Computed values

| Crystal | Space group | Theory | Bulk modulus [GPa] |
|---|---|---|---|
| ordered Rb₀.₅Na₀.₅Br | R3̄m | PET-OMat-S (machine-learned potential) | 15 |
| ordered InAl₀.₅Ga₀.₅Te₃ | P1 | r2SCAN | 24 |
| InSbSSe₂ | P3m1 | rVV10 | 38 |
| scandium zirconium tin nitride ScZrSnN | P3̄m1 | PET-OMAD-S (machine-learned potential) | 122 |
| CuAgZnSiS4 | I-4 | PET-OMAD-S (machine-learned potential) | 80 |
| manganese hafnium oxide MnHfO₃ | R3̄ | PBEsol | 158 |
| tantalum nickel silicide TaNiSi | C2/m | SevenNet-0 (machine-learned potential) | 202 |
| intermetallic LiNbPtZn | F4̄3m | LDA | 188 |
| K₂AlO₂F | P3̄m1 | HSE06 | 98 |
| RbMg₄P₂As | P4/mmm | PET-OMat-S (machine-learned potential) | 28 |
| MgHgTe2 | P3m1 | PBEsol | 39 |
| intermetallic Lu₂PdAg | P4/mmm | r2SCAN | 93 |
| MgCd3As8 | C222 | PET-OMAD-S (machine-learned potential) | 40 |
| intermetallic WPt₂Ni | Pmmm | SOGGA | 309 |
| Ca₆Se₃TeS₂ | C2/m | PBEsol | 52 |
| Ti2NbSe6 | R-3 | rVV10 | 41 |